Simulation summary

When the reaction O-H* + Hf(MeCp)2Me(OMe) → O-Hf(MeCp)2Me* + MeOH (Hf(MeCp)2Me(OMe) = methoxo(methyl)bis(methylcyclopentadienyl)hafnium) at a full inhibitor layer of acetic acid (bound by AcOH + OH* → C2H3O2* + H2O; 3.4 per nm²) on amorphous SiO2 with 4.1 OH per nm² (1.45 nm² cell, gas at 10 Pa) is calculated with transition-state theory on r2SCAN+rVV10 (remark: not checked against measurements; a spectator ligand has slipped on or left its metal; from a constrained structure, not a true saddle; one patch of a glass that a learned potential made; the slab has a lower form; with estimated vibrations), the log10 of the frequency factor for reaction of the adsorbed molecule in s⁻¹ at 250 °C is 10.1 and the log10 of the rate constant from the adsorbed state in s⁻¹ at 250 °C is -9.5. We ran transition-state theory on r2SCAN+rVV10 on the reaction HfCp(NMe2)3 → Hf(C5H5)(NMe2)2* + NMe2* (HfCp(NMe2)3 = (cyclopentadienyl)tris(dimethylamido)hafnium) at a full inhibitor layer of acetic acid (bound by AcOH → C2H3O2* + ½ H2; 6.7 per nm²), less one molecule per cell, on bare Cu(111) surface (1.48 nm² cell, gas at 10 Pa) (remark: not checked against measurements; a surface atom is drawn up, over an unknown barrier; from a constrained structure, not a true saddle; the inhibitors move aside, over an unknown barrier; with estimated vibrations) and found that its log10 of the frequency factor for reaction of the adsorbed molecule in s⁻¹ at 250 °C is 9.8 and its log10 of the rate constant from the adsorbed state in s⁻¹ at 250 °C is -2.1. When the reaction [C6H5N]H* + AlEt3 → [C6H5N]AlEt2* + C2H6 (AlEt3 = triethylaluminium) at a full inhibitor layer of aniline (bound by aniline → C6H6N* + ½ H2; 1.9 per nm²) on bare Ru(0001) surface (1.57 nm² cell, gas at 10 Pa) is calculated with transition-state theory on r2SCAN+rVV10 (remark: not checked against measurements; a higher saddle may lie on the way; with estimated vibrations), the log10 of the frequency factor for reaction of the adsorbed molecule in s⁻¹ at 250 °C is 13.0 and the log10 of the rate constant from the adsorbed state in s⁻¹ at 250 °C is 1.9. We ran transition-state theory on r2SCAN+rVV10 on the reaction [C5H4N]* + Mo(NtBu)2(NMe2)2 → NMe2* + [C5H4N]Mo(NtBu)2(NMe2)* (Mo(NtBu)2(NMe2)2 = bis(tert-butylimido)bis(dimethylamido)molybdenum) at a full inhibitor layer of pyridine (bound by pyridine → C5H4N* + ½ H2; 4.6 per nm²), less one molecule per cell, on bare Mo(110) surface (1.54 nm² cell, gas at 10 Pa) (remark: not checked against measurements; from a constrained structure, not a true saddle; its electronic state is in doubt; with estimated vibrations) and found that its log10 of the frequency factor for reaction of the adsorbed molecule in s⁻¹ at 250 °C is 9.5 and its log10 of the rate constant from the adsorbed state in s⁻¹ at 250 °C is -6.4. When the reaction O-H* + MoCp2H2 → O-MoH2(C5H5)* + CpH (MoCp2H2 = bis(cyclopentadienyl)dihydridomolybdenum) at a full inhibitor layer of acetic acid (bound by AcOH + OH* → C2H3O2* + H2O; 5.4 per nm²), less one molecule per cell, on amorphous Al2O3 surface with an OH density of 7.2 nm⁻² (1.11 nm² cell, gas at 10 Pa) is calculated with transition-state theory on r2SCAN+rVV10 (remark: not checked against measurements; a higher saddle may lie on the way; an unconfirmed saddle; one patch of a glass that a learned potential made; the reference layer relaxed to a lower form; the slab has a lower form; with estimated vibrations), the log10 of the frequency factor for reaction of the adsorbed molecule in s⁻¹ at 250 °C is 12.3 and the log10 of the rate constant from the adsorbed state in s⁻¹ at 250 °C is -24.6. We ran transition-state theory on r2SCAN+rVV10 on the reaction RuCp2 → C10H9Ru* + H* (by C-H scission, with the H going to the surface's N; RuCp2 = bis(cyclopentadienyl)ruthenium) at a full inhibitor layer of aniline (bound by aniline → C6H6N* + ½ H2; 4.5 per nm²), less one molecule per cell, on pristine (100) surface of TiN (1.78 nm² cell, gas at 10 Pa) (remark: not checked against measurements; with estimated vibrations) and found that its log10 of the frequency factor for reaction of the adsorbed molecule in s⁻¹ at 250 °C is 12.8 and its log10 of the rate constant from the adsorbed state in s⁻¹ at 250 °C is -9.6. When the reaction N-[C3H7Cl2Si]* + MoCl5 → N-MoCl4* + [C3H7Cl2Si]Cl at a full inhibitor layer of trichloro(propyl)silane (bound by Si(nPr)Cl3 + H* → SiC3H7Cl2* + HCl; 2.6 per nm²), less one molecule per cell, on amorphous Si3N4 with surface densities of 4.3 NH2 and 4.3 NH per nm² (1.16 nm² cell, gas at 10 Pa) is calculated with transition-state theory on r2SCAN+rVV10 (remark: not checked against measurements; from a constrained structure, not a true saddle; its edge-sharing tetrahedra may be unusually reactive; one patch of a glass that a learned potential made; the slab has a lower form; with estimated vibrations), the log10 of the frequency factor for reaction of the adsorbed molecule in s⁻¹ at 400 °C is 13.2 and the log10 of the rate constant from the adsorbed state in s⁻¹ at 400 °C is -6.3. We ran transition-state theory on r2SCAN+rVV10 on the reaction [C2H3O2]* + MoCp2H2 → H* + [C2H3O2]MoH(C5H5)2* (MoCp2H2 = bis(cyclopentadienyl)dihydridomolybdenum) at a full inhibitor layer of acetic acid (bound by AcOH → C2H3O2* + ½ H2; 7.4 per nm²) on bare W(110) surface (1.48 nm² cell, gas at 10 Pa) (remark: not checked against measurements; from a constrained structure, not a true saddle; with estimated vibrations) and found that its log10 of the frequency factor for reaction of the adsorbed molecule in s⁻¹ at 250 °C is 12.2 and its log10 of the rate constant from the adsorbed state in s⁻¹ at 250 °C is -75.6. When the reaction SiMe3(NEt2) → SiMe3* + NEt2* (SiMe3(NEt2) = (diethylamino)trimethylsilane) on amorphous HfO2 surface with an OH density of 6.7 nm⁻² (1.19 nm² cell, gas at 10 Pa) is calculated with transition-state theory on r2SCAN+rVV10 (remark: this method missed its lab check on sticking probabilities; one patch of a glass that a learned potential made; with estimated vibrations), the log10 of the frequency factor for reaction of the adsorbed molecule in s⁻¹ at 250 °C is 11.0 and the log10 of the rate constant from the adsorbed state in s⁻¹ at 250 °C is -4.7.